DFT results

Crystal & Space group & System & Method & Remark & Result \\
\hline
SiHMe3 adsorbed on Si(100)-(2×1), with one F on each dimer atom & - & associative (non-dissociative) adsorption at 0.85 nm⁻² & HSE06-D3//r2SCAN+rVV10 & not checked against measurements; at best metastable, as a reacted form is lower in r2SCAN+rVV10 & Ead (negative values indicate attraction to the surface) -0.46 eV \\
gas-phase protolysis SiH3N(CH3)2 + HCOOH → SiH2(N(CH3)2)(OCHO) + H2 & - & - & ωB97X-D3(BJ) & - & length of the reacting Si–H bond in the first reactant 1.49 Å; first-reactant Mayer bond order for the Si–H bond that undergoes reaction 0.95; Hirshfeld atomic charge on silicon in reactant 1 0.34 e; internuclear distance of the reacting H–O bond in the second reactant 0.97 Å; Mayer's bond order for the reacting hydrogen-oxygen bond in the second-listed reactant 0.95 \\
5-atom Ru nanocluster on a single-layer 1T-HfS2 nanosheet & - & most stable structure located, not reacted with the substrate & r2SCAN+rVV10 & this method missed its lab check; a much lower form may have been missed; a larger cell may hold a lower, longer shape; rests on an intact structure that is metastable against reacting with the surface & energy required to break up into separate 3- and 2-atom clusters on the surface 0.90 eV \\
bare Ir(111) & - & reaction ZnEt2 → ZnEt* + Et* (dissociative adsorption), 1.02 nm² cell & r2SCAN+rVV10 & - & zero-point energy correction to the reaction energy from the separated reactants to the product 0.01 eV \\
gas-phase reaction AlBr3 + H2O → AlBr2(OH) + HBr & - & - & ωB97M-V//PBE0-D3(BJ) & not checked against measurements & ΔH_rxn at 298 K 14.7 kJ mol⁻¹; Gibbs free energy of reaction at 298 K and 1 bar 12 kJ mol⁻¹; Gibbs free energy of reaction at 500 K and 1 bar 8 kJ mol⁻¹; Gibbs free energy of reaction at 700 K and 1 bar 5 kJ mol⁻¹ \\
Si4O5N2 layer on Si(001) & - & Si dangling bond (backed by three Si, a centre of the Pb family) near the interface, distance from interface 1 into the Si: 0.9 Å & TASK & one site in one model; one charge is only metastable; the same calculation in HSE06 failed its lab check & thermodynamic transition level ε(+1/0) relative to the Si valence band maximum -0.35 eV \\
aqueous-phase [HfCl(OH)4(H2O)]− & - & oct., spin mult. 1 & ωB97M-V/SMD//B3LYP-D4 with no outer waters & - & q_IAO(Hf) 1.59 e; IAO charge q(Cl) of the ligand atom -0.66 e; ⟨q_IAO⟩ of the OH ligands -0.53 e; net IAO charge on the coordinated water molecule 0.16 e; most positive H atomic charge (IAO) 0.433 e \\
amorphous InGaZnO4 of low density (5.24 g/cm³) & - & O atom (bonded to 1 In, 1 Ga and 1 Zn at 1.81 to 2.10 Å), defect-free, quenched sample 1 & r2SCAN & such values missed their lab check; a learned potential made the glass & C_Q (e²qQ/h) of ¹⁷O 5.23 MHz; ηQ 0.30 \\
the gas-phase dissociative ionization e⁻ + Ta(NtBu)(NEtMe) → Ta(NtBu)⁺ + NEtMe + 2 e⁻ & - & - & PBE0-D3(BJ)//ωB97X-D3(BJ) & not checked against measurements; a ground state's spin is unsure & thermochemical threshold Eth(0 K) 10.42 eV \\
Mo(CO)6/Co(0001), clean surface & - & associative (non-dissociative) adsorption at 1.19 nm⁻² & rev-vdW-DF2 & the same calculation in r2SCAN+rVV10 missed its lab check; at best metastable, as a reacted form is lower in r2SCAN+rVV10 & Ead (negative values indicate attraction to the surface) -2.43 eV \\
non-crystalline In-Zn oxide of metal composition In:Zn = 1:3 & - & O atom (bonded to 1 In and 3 Zn; 3.89 Å from the defect) at interstitial H (charge -1; as a hydroxyl; nearest metals Zn at 2.2 Å, Zn at 2.4 Å, Zn at 2.4 Å, In at 2.6 Å and Zn at 2.7 Å) & r2SCAN & such values missed their lab check; a learned potential made the glass; it may ionize in a larger cell; metals trap two of the electrons, and in HSE06 such forms are almost never as stable as charge +1; includes a lasting rearrangement of the glass & C_Q (e²qQ/h) of ¹⁷O -3.44 MHz; ηQ 0.49 \\
wurtzite GaN & - & Bi replacing Ga, charge state 0, 1×10²⁰ defects per cm³ & HSE06 (partly with r2SCAN force constants) + T-matrix and Boltzmann transport & the same calculation in r2SCAN missed its lab check & average phonon-defect scattering rate at 1 THz 0.96 ns⁻¹; average phonon-defect scattering rate at 1.5 THz 15 ns⁻¹; average phonon-defect scattering rate at 2 THz 390 ns⁻¹; average phonon-defect scattering rate at 3 THz 76 ns⁻¹; average phonon-defect scattering rate at 4 THz 55 ns⁻¹; average phonon-defect scattering rate at 6 THz 54 ns⁻¹ \\
Ru & P63/mmc & interstitial Br atom, energetically preferred site, Br with 4 neighboring Ru & r2SCAN & rough, from a coarse k-mesh & relaxation volume 27.2 Å³ \\
Pca2_1 Hf0.5Zr0.5O2:Y with 6.25% Y on the cation sublattice and 1.56% compensating plus 3.12% uncompensated V_O on the O sublattice & - & 0 GPa, one Hf15Zr15Y2O61 quasirandom supercell, spatially uniform +P to −P switching, cross-plane oxygen motion through Pbcm & HSE06 on r2SCAN+rVV10 geometries & not checked against measurements & polarization reversal barrier 179.2 meV per formula unit \\
the Cu adatom on fcc Cu(111) & - & ideal cut & PBEsol & the same calculation in r2SCAN missed its lab check & migration activation energy 0.05 eV; activation energy of diffusion, formation plus migration 0.99 eV \\
beta-Si3N4 & P63/m & interstitial O, neutral & PBEsol & - & nearest-neighbor O–N distance 1.51 Å; k_stretch(O–N) for the nearest N 18.5 eV/Å²; nearest-neighbor O–Si distance 1.81 Å; k_stretch(O–Si) for the nearest Si 8.1 eV/Å² \\
gaseous CaBr2 & - & name: calcium dibromide & ωB97X-D3(BJ) & - & Hirshfeld charge of the calcium atom 0.82 e; charge on each bromine atom by Hirshfeld partitioning -0.41 e \\
Ge(110), with one H on each top Ge atom & - & etch step (*Ge)(*GeH)2GeH + HBr(g) → (*Ge)(*GeH)2GeBr + H2(g) (HBr replacing H), 1.36 nm² cell & HSE06-D3(BJ)//r2SCAN+rVV10 with a ωB97M-V cluster correction & r2SCAN+rVV10 missed its lab check on barriers & Ea (from the adsorbed state) 1.32 eV; TS energy relative to isolated reactants 1.17 eV; reverse barrier from the adsorbed products 1.47 eV \\
the reaction HCOOH* → COOH* + H* on Mo(111) & - & - & rev-vdW-DF2 & - & TS C···H distance (bond cleavage) 1.31 Å; magnitude of the TS imaginary frequency with the slab atoms held fixed 273 cm^-1; net QTAIM charge on the adsorbate in the transition state -0.90 e; change in forward activation energy on including zero-point energy -0.11 eV \\
Pca2_1 ZrO2:Y with 6.25% Y on the cation sublattice and 1.56% compensating plus 3.12% uncompensated V_O on the O sublattice & - & 0 GPa, one Zr30Y2O61 quasirandom supercell, spatially uniform +P to −P switching, cross-plane oxygen motion through Pbcm & r2SCAN & the same calculation in r2SCAN+rVV10 missed its lab check; real films switch at far lower fields & intrinsic coercive field from max. dE/dP along the path, forward switching 14.9 MV/cm; backward-switching intrinsic Ec, from the steepest gradient of the energy–polarization path 13.0 MV/cm \\
bixbyite In2O3 & Ia-3 & interstitial N atom, q = 0, S = 1/2, approximately C1 symmetry & DD-PBE0 on HSE06 geometries & - & sum of In atomic spin populations 0.03 electrons; sum of N atomic spin populations 0.55 electrons; sum of O atomic spin populations 0.42 electrons \\
the gas-phase dissociative ionization e⁻ + BO2 → BO + O⁺ + 2 e⁻ & - & - & PBE0-D3(BJ)//ωB97X-D3(BJ) & not checked against measurements & thermochemical threshold Eth(0 K) 19.49 eV \\
the gas-phase dissociative ionization e⁻ + 1,4-C6H4F2 → C6H4F⁺ (SMILES Fc1cc[c]cc1) + F + 2 e⁻ & - & parent molecule: 1,4-difluorobenzene & CCSD(T)//ωB97X-D3(BJ) & - & thermochemical threshold Eth(0 K) 13.99 eV \\
B4 ZnO & - & missing Zn atom, energetically preferred configuration in each charge state & HSE06 & not checked against measurements & defect level E(0/-1) − Ev, hydrostatic strain with ΔV/V₀ = -1.5% 0.753 eV; defect level E(0/-1) − Ev, hydrostatic strain with ΔV/V₀ = +1.5% 0.804 eV; CTL (0/-1) referenced to the valence band edge, -2% in-plane biaxial strain on (001) 0.738 eV; CTL (0/-1) referenced to the valence band edge, +2% in-plane biaxial strain on (001) 0.817 eV; Fermi level above EV at which the stable charge state changes between 0 and -1, for the lowest-energy defect orientation at -1% strain under uniaxial stress along [100] 0.756 eV; Fermi level above EV at which the stable charge state changes between 0 and -1, for the lowest-energy defect orientation at +1% strain under uniaxial stress along [100] 0.769 eV \\
SiCl2N(CH3)2* → N(CH3)2* + SiCl2* on TiSi2(021) (C49, Si-term., a < c < b) & - & - & r2SCAN+rVV10//rev-vdW-DF2 & not checked against measurements & ΔEr (each adsorbed species calculated separately) -0.49 eV \\
5-layer stack of GaS in AbbA BccB AbbA BccB AbbA stacking & - & site letters run upward through the stack, cations lowercase and anions uppercase & rev-vdW-DF2 & not checked against measurements & interlayer gap d between layers 1 and 2 from the bottom, measured between facing atomic planes 3.127 Å; interlayer gap d between layers 2 and 3 from the bottom, measured between facing atomic planes 3.130 Å; interlayer gap d between layers 3 and 4 from the bottom, measured between facing atomic planes 3.130 Å; interlayer gap d between layers 4 and 5 from the bottom, measured between facing atomic planes 3.127 Å \\
ferroelectric LiNbO3 & R3c & Ga replacing Nb & HSE06 & - & nearest-neighbour Ga–O distance, charge state -2 1.93 Å; off-centre displacement of the Ga atom at charge -2 0.03 Å \\
bare Pt(111) & - & reaction HfCl4 → HfCl3* + Cl* at a full inhibitor layer of acetylacetone (enol) (bound by Hacac → C5H7O2* + ½ H2; 2.4 per nm²), 1.67 nm² cell & r2SCAN+rVV10 & not checked against measurements & ETS relative to the separated reactants -0.28 eV; activation barrier relative to the adsorbed state 0.92 eV; ΔETS = ETS(with inhibitor) − ETS(without inhibitor), best site on each surface 1.41 eV; reaction energy with the products still adsorbed, referenced to the separated reactants -0.61 eV \\
wurtzite AlN & - & Pb replacing Al, defects of charge +1 at 1 × 10²⁰ cm⁻³, no scattering by free electrons or holes & PBEsol (partly with r2SCAN force constants) + T-matrix and Boltzmann transport & the same calculation in r2SCAN missed its lab check on dopants that give free carriers; the defect's scattering is probably a little low; from a small supercell, whose images affect the defect strongly & average phonon-defect scattering rate at 2 THz 25 ns⁻¹; average phonon-defect scattering rate at 3 THz 800 ns⁻¹; average phonon-defect scattering rate at 4 THz 120 ns⁻¹; average phonon-defect scattering rate at 6 THz 57 ns⁻¹; average phonon-defect scattering rate at 8 THz 89 ns⁻¹; average phonon-defect scattering rate at 12 THz 80 ns⁻¹ \\
borophosphosilicate glass with three B and two P to 14 Si (modelled as Si28B6P4O75) & - & one He atom, at one cell's bottleneck, in a ring of 5 Si, 3 B, 1 P and 9 O atoms, centred 1.91 Å from the nearest atom of the undisturbed glass, closest contact He to B 2.22 Å, at the transition state & r2SCAN+rVV10 & the glass is a bond-switching model & highest harmonic vibrational wavenumber of the guest in the rigid glass 480 cm^-1; guest harm. vib. freq. (2nd highest, glass fixed) 270 cm^-1 \\
gaseous Rh(chd) & - & name: (1,3-cyclohexadiene)rhodium & ωB97M-V//ωB97X-D3(BJ) & - & change in cation energy upon geometry optimization from the neutral structure -0.18 eV; anion relaxation energy (E_relaxed − E_neutral geometry) -0.02 eV \\
aqueous cleavage of the Si-O bond of Si(OSi(OH)3)2(OH)-OSi(OH)3 (a cluster model of SiO2) by OH⁻ & - & 3 extra explicit H2O, [etchant] = 1 M, associative alternative to the lowest pathway found & PBE0-D3(BJ)/SMD//B3LYP-D4 & this method missed its lab check & effective activation Gibbs energy at 25 °C (maximum rise above the lowest preceding minimum, reactants included) 76.9 kJ mol⁻¹ \\